formula & symmetry & theory & result \\
\hline
RbAuH$_{3}$ & I4/mmm, #139 & r2SCAN & theoretical density 5.831 g/cm³; average nearest-neighbor distance 1.938 Å; a-axis length 6.104 Å; lattice constant c 8.726 Å; average distance d$_{avg}$ from Rb to the 12 nearest atoms 3.107 Å \\
Rb$_{2}$Cu$_{2}$TeSe & Amm2, #38 & r2SCAN & theoretical density 3.922 g/cm³; average nearest-neighbor distance 2.727 Å; a-axis length 5.104 Å; unit cell dimension b 5.373 Å; lattice constant c 15.58 Å; mean distance between the tellurium site and the 2 closest atoms 2.446 Å \\
BaPb$_{3}$Ga$_{4}$O$_{10}$ & P1, #1 & PBEsol & theoretical density 7.238 g/cm³; average nearest-neighbor distance 1.969 Å; a-axis length 5.755 Å; unit cell dimension b 6.243 Å; lattice constant c 8.474 Å; mean distance between the barium site and the 7 closest atoms 2.738 Å \\
Hf$_{2}$TaZr$_{3}$N$_{6}$ & R32, #155 & r2SCAN & theoretical density 10.66 g/cm³; average nearest-neighbor distance 2.244 Å; a-axis length 5.429 Å; lattice constant c 16.39 Å; mean distance between the zirconium site and the 6 closest atoms 2.287 Å \\
Ba$_{2}$WO$_{4}$ & I4/mmm, #139 & PBEsol & theoretical density 8.179 g/cm³; average nearest-neighbor distance 2.202 Å; a-axis length 3.968 Å; lattice constant c 13.47 Å; mean distance between the tungsten site and the 6 closest atoms 2.019 Å \\
Sc3Ni6ZnIn2 & Immm & r2SCAN & theoretical density 7.458 g/cm³; average nearest-neighbor distance 2.602 Å; a-axis length 4.349 Å; unit cell dimension b 6.132 Å; lattice constant c 13.06 Å; average distance d$_{avg}$ from In to the 8 nearest atoms 2.706 Å \\
Nb$_{2}$V$_{3}$Cr & Cmmm, #65 & r2SCAN & theoretical density 7.419 g/cm³; average nearest-neighbor distance 2.536 Å; a-axis length 4.476 Å; unit cell dimension b 12.66 Å; lattice constant c 3.087 Å; average distance d$_{avg}$ from V to the 8 nearest atoms 2.665 Å \\
Be2HF3 & C2 & HSE06 & theoretical density 1.722 g/cm³; average nearest-neighbor distance 1.494 Å; a-axis length 7.881 Å; unit cell dimension b 4.715 Å; lattice constant c 4.527 Å; ∠(a, c) of the conventional cell 119.4 deg \\
Hf$_{2}$CrPd & Fm-3m, #225 & PBEsol & theoretical density 12.87 g/cm³; average nearest-neighbor distance 2.784 Å; a-axis length 6.431 Å; mean distance between the chromium site and the 8 closest atoms 2.784 Å \\
Sc$_{2}$InC & R3m, #160 & r2SCAN & theoretical density 4.864 g/cm³; average nearest-neighbor distance 2.520 Å; a-axis length 3.336 Å; lattice constant c 23.03 Å; mean distance between the scandium site and the 3 closest atoms 2.284 Å \\
Mg$_{6}$SiSn & Amm2, #38 & r2SCAN & theoretical density 2.862 g/cm³; average nearest-neighbor distance 3.064 Å; mean distance between the silicon site and the 12 closest atoms 3.094 Å \\
Mg$_{3}$Ta$_{2}$NbPt$_{6}$ & Cmmm, #65 & r2SCAN & theoretical density 14.85 g/cm³; average nearest-neighbor distance 2.779 Å; a-axis length 4.070 Å; unit cell dimension b 12.22 Å; lattice constant c 7.638 Å; average distance d$_{avg}$ from Ta to the 12 nearest atoms 2.832 Å \\